DFT results

Formula, Symmetry, Method, Imaginary part of the interband dielectric function at 0.5 eV, Imaginary part of the interband dielectric function at 0.75 eV, Imaginary part of the interband dielectric function at 1 eV, Imaginary part of the interband dielectric function at 1.25 eV, Imaginary part of the interband dielectric function at 1.5 eV, Imaginary part of the interband dielectric function at 2 eV
AuIn7Sr2, P-4m2, r2SCAN meta-GGA, 49, 28, 26, 25, 33, 25